DFT (r2SCAN) predicts that the Ru-O pair (Ru on Cu's site and interstitial O) in Cu (Fm-3m) (108-site supercell, 4.08 Å apart, sharing 1 host neighbour, O beside 6 Cu) (remark: not checked against measurements) has a pair binding energy (positive when binding is favorable) of 0.007 eV.